[HSE06 hybrid DFT] Cd4Se6Si (Cc), indium-for-silicon substitution (In_Si), 1 in 4 (remark: doubtful): cell spin magnetic moment = 0.984 μ_B